DFT results

At the DFT-r2SCAN level, MoPt2-type WPt₂ shows a cell volume per atom of 15.2 Å3/atom.
According to DFT-HSE06, ramsdellite titanium dioxide in No. 62 has a calculated direct gap Eg,dir of 4.208 eV. In experiments on TiO2 (anatase, I41/amd), the smallest direct gap is 3.5 eV.
At the r²SCAN+D3(BJ) level, a Fe_Mo center (site 3 of 4) in WMo₄S₈Se₂ in No. 8 (1-in-12 replacement) shows an a-axis length of 5.530 Å, a unit-cell parameter b of 3.192 Å, a length of lattice vector c of 31.16 Å, a mean distance between the dopant and its 6 nearest neighbours of 2.380 Å and a change in average atomic volume of -0.322 %.
At the SevenNet-0 (machine-learned potential) level, the (10-10) facet of SrMgGa₄ in No. 191 (11.8 Å thin film) shows a specific surface energy of 0.69 J/m^2.
At the DFT-HSE06 level, a Pd_Ir center (site 1 of 2) in Ti₆Ir₇Al₁₆ in No. 225 (1-in-7 replacement) shows a DOS within ~0.4 eV of EF of 0.329 states/eV per atom.
At the DFT (LDA) level, MnCo2In in Fm-3m shows a magnetization M of 1.05 Bohr magnetons per atom.
At the DFT-r2SCAN level, Sr₃Au₂Sn in No. 123 shows an a-axis length of 3.845 Å, a length of lattice vector c of 11.89 Å, a calculated density of 7.325 g/cm^3, an average nearest-neighbor distance of 3.340 Å and a minimum atomic pair distance r_min of 3.309 Å.
According to DFT-r2SCAN, FeRh₄Co in No. 47 has a DOS within ~0.4 eV of EF of 1.087 states/eV per atom, a spin polarisation near the Fermi level of -1.43 % and a maximum site-projected spin moment of 3.228 μB.
According to DFT-r2SCAN, vanadium on the Ti site in ScTiNi in No. 189 (1-in-9 replacement) has a DOS within ~0.4 eV of EF of 0.743 states/eV per atom, a spin polarisation near the Fermi level of 1.04 %, a total spin moment ms of the cell of 1.026 μB and a maximum site-projected spin moment of 1.532 μB.
At the optPBE-vdW level, a Pdᵢ⁰ center in BaPdBiSb in No. 11 (supercell of 32 atoms) shows a DOS within ~0.4 eV of EF of 0.401 states/eV per atom.
According to MS0, SrIn₄Ga₃ in No. 123 has a DOS within ~0.4 eV of EF of 0.329 states/eV per atom.
According to mBEEF, a Co_Ni center in δ-Al₃Ni₂ (1-in-18 replacement) has a DOS within ~0.4 eV of EF of 0.288 states/eV per atom.
According to r²SCAN+rVV10, Mg₄NiB₁₅ in No. 8 (near pair) has a calculated energy of the lowest unoccupied state relative to the highest occupied state of 0.000 eV.
According to DFT-r2SCAN, a two-dimensional (2D) nanosheet of Hf₂Ti₂Se₅Te₃ in No. 6 (3-layer) has a work function φ of 5.11 eV.
At the r²SCAN+D3(BJ) level, a Sn_In center in a sheet of In₂Po₅ (1-in-10 replacement) shows a work function φ of 4.17 eV.
At the DFT-r2SCAN level, a Sb_Al center in Mn₂CoAl in No. 216 (1-in-8 replacement) shows a total spin moment ms of the cell of 66 μB and a maximum site-projected spin moment of 3.725 μB.
At the DFT-r2SCAN level, the (110) surface of SnGe2Se2Te in Cmc21 (11.4 Å film) shows an ionization potential of 4.61 eV.
According to DFT-PBEsol, a neutral Co vacancy in Co2In3 in P-3m1 (30-atom cell) (remark: doubtful) has a total spin moment ms of the cell of 2.032 μB.
According to DFT-r2SCAN, Y₇Pd₂Se₂ in No. 44 has an a-axis length of 3.905 Å, a unit-cell parameter b of 15.32 Å and a length of lattice vector c of 9.457 Å.
At the DFT-PBEsol level, the (001) facet of rock salt cerium monoxide (7.4 Å thin film) shows a DOS within ~0.2 eV of EF of 2.952 states/eV per atom.
According to r²SCAN+D3(BJ)+SOC, the (11-20) facet of LiLuSTe in No. 156 (8.2 Å thin film) has a calculated direct gap Eg,dir of 2.614 eV.
At the PBEsol+D3 level, CsS in No. 189 (remark: doubtful: it includes the strain energy of another functional's geometry) shows an E_form of -1.09 eV per atom.
At the DFT-PBEsol level, the (110) facet of AcOH in No. 216 (4.1 Å thin film) shows a calculated direct gap Eg,dir of 3.093 eV.
According to DFT-r2SCAN, the (001) facet of Au₆Ag₅In in No. 71 (6.1 Å thin film) has a work function φ of 4.68 eV.
According to r²SCAN+SOC, the (110) facet of MnPd₃Al₄ in No. 123 (4.2 Å thin film) has a DOS within ~0.2 eV of EF of 0.369 states/eV per atom, a maximum site-projected spin moment of 3.710 μB and a maximum absolute local orbital moment of 0.006 μB.
According to DFT-PBEsol, Pb substituting for Na in NaLiS in P4/nmm (25% Pb) (remark: doubtful: the moment doesn't fit the electron count, so bands are partly filled on this k-mesh) has a total spin moment ms of the cell of 0.767 μB and a maximum site-projected spin moment of 0.240 μB.
According to DFT-HSE06, a two-dimensional (2D) nanosheet of lead(II) oxide (PbO) in No. 186 (1 monolayer) (remark: doubtful: it includes the strain energy of another functional's geometry) has an E_form of -0.97 eV per atom.
According to r²SCAN+SOC, an Al_Pd⁰ center in La₂Ir₃PdAl₄ in No. 115 (40-atom supercell, elemental reference states) (remark: doubtful: it includes the strain energy of another functional's geometry) has a formation energy of 1.25 eV.
According to DFT-HSE06, the (11-20) facet of CdHg₂Zn₂Se₅ in No. 160 (6.3 Å thin film) has a calculated direct gap Eg,dir of 2.027 eV.
At the DFT-PBEsol level, a V_Au⁰ center in YRhAu₂ in No. 123 (32-atom supercell, elemental reference states) (remark: doubtful) shows a formation energy of 1.43 eV.
At the DFT-PBEsol level, the (10-11) surface of TiCo6Sn6 in P6/mmm (12.0 Å film) shows a specific surface energy of 1.40 J/m^2.
According to rVV10, a two-dimensional (2D) nanosheet of ScHf₃Te₈ in No. 12 (1 monolayer) has a cleaving energy of 0.39 J/m^2.